Re3W4 (space group No. 107); DFT-PBEsol; near-Fermi-level density of states (DOS, window half-width ≈ 0.4 eV) 0.755 states/eV per atom
bismuth-I(0001) slab, film thickness 3.8 Å; PET-MAD-S 1.6 (machine-learned potential); γ_surf 0.14 J/m^2 [experimental value: Bi (phase not stated): mean surface energy = 0.5 J/m² (513 K)]
VTiSi2 (space group Cmmm); optB88-vdW; near-Fermi-level density of states (DOS, window half-width ≈ 0.4 eV) 0.714 states/eV per atom
HfSi2Ti(100) slab (space group No. 31), film thickness 7.4 Å; DFT-PBEsol; near-Fermi-level density of states (DOS, window half-width ≈ 0.2 eV) 0.621 states/eV per atom
TaNbW2SSe7 (space group Pm); GFN1-xTB (tight binding); near-Fermi-level density of states (DOS, window half-width ≈ 0.4 eV) 0.477 states/eV per atom; Voigt–Reuss–Hill shear modulus 24.66 GPa; VRH-averaged elastic modulus E 64.42 GPa; largest normal-mode wavenumber at the simulation cell's Brillouin-zone center 387.6 cm⁻¹; Poisson's ratio from the Hill-averaged bulk and shear moduli 0.306
cubic RbCdF3 (space group Pm-3m); optB88-vdW; calculated largest energy gap near the Fermi level 3.193 eV; calculated energy gap between occupied and unoccupied states 3.193 eV
scandium(III) telluride (Sc2Te3) (space group No. 166), 2D form, 3 layers thick; DFT (LDA); calculated direct band gap 0.878 eV
Ba2CuHgO4 (space group No. 123); DFT-PBEsol; lattice constant a 3.872 Å; c lattice constant 9.621 Å [experimental value: a = 3.881, c = 9.485 Å]
Pb2Sn2Se3S, sheet; DFT-PBEsol (remark: doubtful); E_vac − E_VBM 4.05 eV
B2C4Li(010) slab (space group No. 38), film thickness 7.9 Å; RPBE (remark: doubtful: it includes the strain energy of another functional's geometry); γ_surf 3.35 J/m^2
Li2TaNbO6 (space group R3); DFT-PBEsol (remark: doubtful); CBM effective mass 3.42 mₑ
Al3Co2InMn2 (space group No. 69); DFT (LDA) (remark: doubtful: it includes the strain energy of another functional's geometry); formation energy referenced to the P4/mmm phases of MnCoAl2 and MnCoIn2 83.60 meV/atom